First-principles data

Compound & Case & Theory & Remark & Result \\
\hline
substrate-free ZrO$_2$ film 6 cation layers thick, cut parallel to the (001) plane of the antipolar Pbca crystal & indexed on a 10.1 × 5.3 × 5.1 Å cell, at -1.5% biaxial strain, bare & r2SCAN+rVV10 & this method missed its lab check & bulk-referenced out-of-plane strain between cation planes 1 and 2 (labeled from the surface, two-face average) -1.3 %; bulk-referenced out-of-plane strain between cation planes 2 and 3 (labeled from the surface, two-face average) 0.1 %; bulk-referenced out-of-plane strain between cation planes 3 and 4 (labeled from the surface, two-face average) -0.1 % \\
freestanding HfO$_2$ membrane with (001) faces and 6 cation layers, derived from the polar oIII polymorph (Pca2_1) & polar axis c, with 2 HCl taken up on each face per 26 Å² cell, faces named by its polarization as cut & r2SCAN+rVV10 & not checked against measurements; the film left that phase as it relaxed, and what it became depends on the search & cation layer 1–2 spacing change vs. bulk (layer 1 at the positive polar face) -8.8 %; cation layer 2–3 spacing change vs. bulk (layer 1 at the positive polar face) 11.9 %; cation layer 3–4 spacing change vs. bulk (layer 1 at the positive polar face) -8.9 %; cation layer 4–5 spacing change vs. bulk (layer 1 at the positive polar face) 11.9 %; cation layer 5–6 spacing change vs. bulk (layer 1 at the positive polar face) -8.8 % \\
freestanding Hf$_{0.5}$Zr$_{0.5}$O$_2$ membrane with (101) faces and 6 cation layers, derived from the polar oIII polymorph (Pca2_1) & polar axis c, Hf and Zr in alternate planes, with 1 × (OH⁻ added on the positive face and H⁺ added on the negative face) per 37 Å² cell & r2SCAN+rVV10 & not checked against measurements & cation layer 1–2 spacing change vs. bulk (layer 1 at the positive polar face) -9.8 %; cation layer 2–3 spacing change vs. bulk (layer 1 at the positive polar face) 2.0 %; cation layer 3–4 spacing change vs. bulk (layer 1 at the positive polar face) -1.0 %; cation layer 4–5 spacing change vs. bulk (layer 1 at the positive polar face) 4.7 %; cation layer 5–6 spacing change vs. bulk (layer 1 at the positive polar face) -10.7 % \\